{"compound": "Sr2MgPd3Ge4", "space_group": "P-4m2", "system": "neutral Mg-on-Ge antisite (site 1 of 3), 30-atom cell, from the pure elements", "method": "BEEF-vdW", "remark": "doubtful: it includes the strain energy of another functional's geometry", "formation energy E_f [eV]": -0.19}
{"compound": "In3Ga5P5As3", "space_group": "Pmm2", "system": "V_As^{0} (next to 4 In), 32-site supercell, all Δμ = 0 relative to the elemental phases", "method": "MACE-MPA-0 (machine-learned potential)", "formation energy E_f [eV]": 1.69}
{"compound": "tantalum vanadium oxide TaVO5", "space_group": "P4/nmm", "system": "neutral vanadium-on-Ta antisite, 28-site supercell, all Δμ = 0 relative to the elemental phases", "method": "r2SCAN", "remark": "doubtful: it includes the strain energy of another functional's geometry", "formation energy E_f [eV]": 2.78}
{"compound": "CaMg2AsSb", "space_group": "P3m1", "system": "V_Mg^{0} (4-fold site), 45-site supercell, all Δμ = 0 relative to the elemental phases", "method": "r2SCAN", "remark": "doubtful", "formation energy E_f [eV]": 2.74}
{"compound": "Au-Cu-Sn compound Au4CuSn3", "space_group": "P-6m2", "system": "Cu_Sn^{0} (site 2 of 2), 32-site supercell, all Δμ = 0 relative to the elemental phases", "method": "rev-vdW-DF2", "remark": "doubtful: it includes the strain energy of another functional's geometry", "formation energy E_f [eV]": 0.49}
{"compound": "palladium gold antimonide Pd5Au2Sb", "space_group": "C2/m", "system": "O_i^{0}, 32-site supercell, all Δμ = 0 relative to the elemental phases", "method": "HSE06", "remark": "doubtful: it includes the strain energy of another functional's geometry", "formation energy E_f [eV]": 1.26}
{"compound": "BaGeP2", "space_group": "I-42d", "system": "Ge_P^{0}, 32-site supercell, all Δμ = 0 relative to the elemental phases", "method": "LDA", "remark": "doubtful: it includes the strain energy of another functional's geometry", "formation energy E_f [eV]": 1.10}
{"compound": "Sn4S4Se3Te", "space_group": "Pm", "system": "neutral Li interstitial, 24-atom cell, from the pure elements", "method": "rVV10", "formation energy E_f [eV]": -1.94}
{"compound": "ScZrCoSi2", "space_group": "C2/m", "system": "neutral Zr vacancy, 30-atom cell, from the pure elements", "method": "PET-OMat-S (machine-learned potential)", "formation energy E_f [eV]": 3.74}
{"compound": "sodium gallium fluoride Na3GaF6", "space_group": "R-3", "system": "F_i^{0}, 30-site supercell, all Δμ = 0 relative to the elemental phases", "method": "LDA", "remark": "doubtful: it includes the strain energy of another functional's geometry", "formation energy E_f [eV]": 0.54}
{"compound": "Mg2SiO4", "space_group": "I-42d", "system": "Si_i^{0}, 56-site supercell, all Δμ = 0 relative to the elemental phases", "method": "MACE-MPA-0 (machine-learned potential)", "formation energy E_f [eV]": 5.19}
{"compound": "hafnium rhodium boride HfRh3B", "space_group": "Pm-3m", "system": "V_Rh^{0}, 35-site supercell, all Δμ = 0 relative to the elemental phases", "method": "r2SCAN", "formation energy E_f [eV]": 0.54}
{"compound": "rubidium silver zinc sulfide RbAgZnS2", "space_group": "Cmme", "system": "S_Ag^{0}, 40-site supercell, all Δμ = 0 relative to the elemental phases", "method": "optB88-vdW", "remark": "doubtful: it includes the strain energy of another functional's geometry", "formation energy E_f [eV]": 0.66}
{"compound": "Al2SSe2", "space_group": "Imm2", "system": "V_Se^{0}, 45-site supercell, all Δμ = 0 relative to the elemental phases", "method": "MACE-MPA-0 (machine-learned potential)", "formation energy E_f [eV]": 3.61}
{"compound": "La-Hf-Zn compound LaHf2Zn9", "space_group": "R-3m", "system": "V_Zn^{0} (site 2 of 3), 36-site supercell, all Δμ = 0 relative to the elemental phases", "method": "HSE06", "remark": "doubtful: it includes the strain energy of another functional's geometry", "formation energy E_f [eV]": 0.74}
{"compound": "Ga8P3As5", "space_group": "R3m", "system": "neutral P vacancy (site 2 of 3), 48-atom cell, from the pure elements", "method": "r2SCAN", "formation energy E_f [eV]": 3.77}
{"compound": "SrGe2", "space_group": "R-3m", "system": "neutral Sr vacancy, 24-atom cell, Ge-rich", "method": "r2SCAN", "remark": "doubtful", "formation energy E_f [eV]": 1.29}
{"compound": "cesium sodium vanadium iodide Cs2NaVI6", "space_group": "P-3m1", "system": "Ar_i^{0}, 30-site supercell, all Δμ = 0 relative to the elemental phases", "method": "r2SCAN", "remark": "doubtful: the cells may be in different spin or electronic states, so their differences needn't come from the stated change", "formation energy E_f [eV]": 0.05}
{"compound": "Ir-Rh-Al compound IrRh4Al5", "space_group": "P4/mmm", "system": "Al_Ir^{0}, 40-site supercell, all Δμ = 0 relative to the elemental phases", "method": "HSE06", "remark": "doubtful: it includes the strain energy of another functional's geometry", "formation energy E_f [eV]": 3.01}
{"compound": "Ti4SnSiN2", "space_group": "P-6m2", "system": "Sn_Ti^{0} (site 2 of 2), 32-site supercell, all Δμ = 0 relative to the elemental phases", "method": "PET-OMat-S (machine-learned potential)", "formation energy E_f [eV]": 5.04}
{"compound": "Mo-Co compound Mo15Co", "space_group": "Pm-3m", "system": "V_Mo^{0} (site 1 of 4), Mo-rich environment, 32 atoms per supercell", "method": "PBEsol", "formation energy E_f [eV]": 2.90}
{"compound": "Pb3CdSn2Te6", "space_group": "Pm", "system": "neutral Sn vacancy (site 1 of 2), 24-atom cell, from the pure elements", "method": "optB88-vdW", "remark": "doubtful: it includes the strain energy of another functional's geometry", "formation energy E_f [eV]": 1.26}
{"compound": "Ga2Al3PAs4", "space_group": "Imm2", "system": "Al_As^{0} (site 2 of 4), 30-site supercell, all Δμ = 0 relative to the elemental phases", "method": "LDA", "remark": "doubtful: it includes the strain energy of another functional's geometry", "formation energy E_f [eV]": 3.22}
{"compound": "Ni-Cu-Al compound Ni4CuAl3", "space_group": "P4/mmm", "system": "Ni_Cu^{0}, 32-site supercell, all Δμ = 0 relative to the elemental phases", "method": "r2SCAN+rVV10", "formation energy E_f [eV]": 0.20}
{"compound": "Po2Bi2Se", "space_group": "R-3m", "system": "neutral Bi vacancy, 35-atom cell, from the pure elements", "method": "rVV10", "remark": "doubtful", "formation energy E_f [eV]": 2.20}
{"compound": "palladium tin telluride Pd6Sn2Te", "space_group": "P-62m", "system": "V_Pd^{0} (12-fold site), 27-site supercell, all Δμ = 0 relative to the elemental phases", "method": "r2SCAN-L", "remark": "doubtful: it includes the strain energy of another functional's geometry", "formation energy E_f [eV]": 0.51}
{"compound": "YSiO", "space_group": "R-3m", "system": "neutral O vacancy, 24-atom cell, from the pure elements", "method": "LDA", "remark": "doubtful: it includes the strain energy of another functional's geometry", "formation energy E_f [eV]": 6.95}
{"compound": "niobium germanide Nb3Ge2", "space_group": "P4/mbm", "system": "Ge_Nb^{0} (6-fold site), Ge-rich environment, 30 atoms per supercell", "method": "WC", "remark": "doubtful: it includes the strain energy of another functional's geometry", "formation energy E_f [eV]": 1.47}
{"compound": "zirconium gallium oxide Zr3GaO", "space_group": "Cmcm", "system": "V_Zr^{0} (14-fold site), 30-site supercell, all Δμ = 0 relative to the elemental phases", "method": "PBEsol", "formation energy E_f [eV]": 2.61}
{"compound": "Ba-Pd-Au compound Ba5Pd2Au", "space_group": "Fmmm", "system": "V_Pd^{0}, 32-site supercell, all Δμ = 0 relative to the elemental phases", "method": "PBEsol", "remark": "doubtful: it relaxed to a cell whose proportions differ from the given one's by over 8%", "formation energy E_f [eV]": 1.47}
{"compound": "indium gallium aluminum nitride InGa4Al3N8", "space_group": "P3m1", "system": "V_N^{0} (site 8 of 8), 48-site supercell, all Δμ = 0 relative to the elemental phases", "method": "PET-MAD-S 1.6 (machine-learned potential)", "formation energy E_f [eV]": 4.26}
{"compound": "Cd3ZnSSe3", "space_group": "Amm2", "system": "V_Cd^{0} (next to 1 S and 3 Se), 32-site supercell, all Δμ = 0 relative to the elemental phases", "method": "PET-OMAD-S (machine-learned potential)", "formation energy E_f [eV]": 3.33}